Computed values

K2IrH2F8 [P2_1/c] by r2SCAN -> average spin moment m_s per Ir site including the moments it induces 1 Bohr magnetons
magnesium cobalt fluoride (MgCoF5) [Immm] by r2SCAN+U -> average spin moment m_s per Co site including the moments it induces 4 Bohr magnetons